Computed values

Task: estimate the r2SCAN meta-GGA result for CuCd2InS4 (I-42m, No. 121).
Answer: electronic permittivity 7.19, ionic permittivity 3.31, refractive index 2.68, birefringence 0.048, reflectance below the gap 0.209 and electronic polarisability 29.9 Å³ per formula unit